Computed values

MgScO(BO3) [Pnma] by HSE06 -> calculated least direct gap 6.44 eV